Computed values

Formula & Symmetry & Method & Shear modulus μ [GPa] & Tensile modulus [GPa] & expt. \\
\hline
KAlMo$_2$O$_8$ & P$\bar{3}$m1 & r²SCAN+rVV10 & 32 & 80 & - \\
I-Cu2MoS4 & I-42m & r²SCAN+rVV10 & 22 & 54 & - \\
Ti7W(CO3)16 & P-1 & r2SCAN & 28 & 68 & - \\
Sc$_4$CS$_2$ & R$\bar{3}$m & r²SCAN+rVV10 & 58 & 147 & - \\
Sr$_4$Cu$_2$O$_7$ & C2/m & r2SCAN & 35 & 91 & - \\
spinel LiTi2O4 & Fd-3m & r2SCAN & 74 & 189 & - \\
RhCu$_4$ & I4/m & r2SCAN & 57 & 154 & - \\
TiVO4 & C2/m & r2SCAN & 99 & 250 & - \\
LaIrAs & I41md & r2SCAN & 36 & 98 & - \\
Cu$_4$Te$_3$Se & Pmn2$_1$ & r2SCAN & 10 & 30 & - \\
CeCo2Si2 & I4/mmm & r2SCAN & 76 & 190 & - \\
Ti$_3$BiTe & P4/nmm & r2SCAN & 19 & 48 & - \\
Nb$_2$Fe$_3$Ir & P6$_3$/mmc & r2SCAN & 81 & 214 & - \\
KBi5Nb4O18 & Cm & r²SCAN+rVV10 & 54 & 127 & - \\
Ca$_3$Pd$_2$ & R$\bar{3}$ & r2SCAN & 20 & 51 & - \\
Ta$_4$W & I4/m & PBEsol & 76 & 205 & Ta0.8W0.2 (alloy, Im-3m): Young's modulus = 269 GPa (polycrystal, powder metallurgy, read from smoothed curve) \\
Al$_2$SbAs & P$\bar{4}$m2 & r²SCAN+rVV10 & 38 & 95 & - \\
Ba$_2$CuO$_2$I & P2$_1$/m & r2SCAN & 12 & 32 & - \\
Cu3Au-type Pt$_3$In & - & r2SCAN & 67 & 183 & - \\
ErMnSi & Pnma & r2SCAN & 61 & 148 & - \\
MnH2P2O7 & C2/c & r²SCAN+U & 34 & 86 & - \\
Cu$_5$Ge$_2$ & Cmcm & r2SCAN & 25 & 72 & - \\
CaTlBi2 & P4/mmm & r²SCAN+rVV10 & 16 & 42 & - \\
NaGdCl4 & P-1 & r2SCAN & 12 & 30 & - \\